Calculated properties

Compound, Case, Method, Remark, Result
the gas-phase reaction Co(CO)2(NO)(PH3) → Co(CO)2(NO) + PH3, -, ωB97M-V//PBE0-D3(BJ), this method missed its lab check; the functionals disagree widely; spin-contaminated, bond dissociation enthalpy at 298 K 103.9 kJ/mol; Gibbs energy of reaction at 298 K and 1 bar 58 kJ/mol; Gibbs energy of reaction at 500 K and 1 bar 25 kJ/mol; Gibbs energy of reaction at 700 K and 1 bar -7 kJ/mol
gas-phase reaction ScCp2(SMe) → ScCp2 + SMe, -, CCSD(T)//PBE0-D3(BJ), not checked against measurements, bond dissociation enthalpy at 298 K 359.3 kJ/mol
gas-phase reaction TiCp2(OtBu)2 → TiCp2(OtBu) + OtBu, -, r2SCAN-D4//PBE0-D3(BJ), not checked against measurements, bond dissociation enthalpy at 298 K 273.8 kJ/mol
gas-phase reaction La(dmp)3 → La(dmp)2 + dmp, dmp: 3-dimethylaminopropyl, ωB97M-V//PBE0-D3(BJ), not checked against measurements; the functionals disagree widely, bond dissociation enthalpy at 298 K 337.2 kJ/mol; Gibbs energy of reaction at 298 K and 1 bar 269 kJ/mol; Gibbs energy of reaction at 500 K and 1 bar 221 kJ/mol; Gibbs energy of reaction at 700 K and 1 bar 173 kJ/mol
gas-phase reaction SeMeI → SeMe + I, -, CCSD(T)//PBE0-D3(BJ), spin-orbit coupling is treated only roughly, bond dissociation enthalpy at 298 K 170.5 kJ/mol
gas-phase reaction Bi(OH) → Bi + OH, -, r2SCAN-D4//PBE0-D3(BJ), not checked against measurements, bond dissociation enthalpy at 298 K 262.4 kJ/mol
gas-phase reaction Rh(acac)(C4H6) → Rh(acac) + butadiene, "C4H6: butadiene, acac: acetylacetonato", ωB97M-V//PBE0-D3(BJ), "not checked against measurements; unsure, as CCSD(T) disagrees; spin-contaminated; a ground state's spin is unsure", bond dissociation enthalpy at 298 K 285.5 kJ/mol; Gibbs energy of reaction at 298 K and 1 bar 227 kJ/mol; Gibbs energy of reaction at 500 K and 1 bar 187 kJ/mol; Gibbs energy of reaction at 700 K and 1 bar 146 kJ/mol
gas-phase reaction Ti(OMe)4(CO) → Ti(OMe)4 + CO, -, ωB97M-V//PBE0-D3(BJ), not checked against measurements; a ligand is only loosely held, bond dissociation enthalpy at 298 K 6.6 kJ/mol; Gibbs energy of reaction at 298 K and 1 bar -24 kJ/mol; Gibbs energy of reaction at 500 K and 1 bar -48 kJ/mol; Gibbs energy of reaction at 700 K and 1 bar -72 kJ/mol
gas-phase reaction Mo(NtBu)2Cl2 → Mo(NtBu)2Cl + Cl, -, ωB97M(2)//PBE0-D3(BJ), -, bond dissociation enthalpy at 298 K 415.1 kJ/mol
gas-phase reaction B(SiMe3)Cl2 → BCl2 + SiMe3, -, r2SCAN-D4//PBE0-D3(BJ), not checked against measurements, bond dissociation enthalpy at 298 K 340.5 kJ/mol
gas-phase reaction CuCp(C2H4) → CuCp + C2H4, -, CCSD(T)//PBE0-D3(BJ), -, bond dissociation enthalpy at 298 K 192.0 kJ/mol
gas-phase reaction SiMe3(CH2tBu) → SiMe3 + CH2tBu, -, CCSD(T)//PBE0-D3(BJ), -, bond dissociation enthalpy at 298 K 367.7 kJ/mol
the gas-phase reaction Si(SiMe3)Cl3 → SiCl3 + SiMe3, -, ωB97M-V//PBE0-D3(BJ) in PySCF, -, bond dissociation enthalpy at 298 K 354.2 kJ/mol
gas-phase reaction GaMe2F → GaMe2 + F, -, r2SCAN-D4//PBE0-D3(BJ), not checked against measurements, bond dissociation enthalpy at 298 K 561.3 kJ/mol
gas-phase reaction Ni(MeCp)2 → Ni(MeCp) + MeCp, -, ωB97M-V//PBE0-D3(BJ), "not checked against measurements; unsure, as CCSD(T) disagrees", bond dissociation enthalpy at 298 K 333.0 kJ/mol; Gibbs energy of reaction at 298 K and 1 bar 276 kJ/mol; Gibbs energy of reaction at 500 K and 1 bar 235 kJ/mol; Gibbs energy of reaction at 700 K and 1 bar 195 kJ/mol
gas-phase reaction CoCl2(PH3) → CoCl2 + PH3, -, CCSD(T)//PBE0-D3(BJ), -, bond dissociation enthalpy at 298 K 58.7 kJ/mol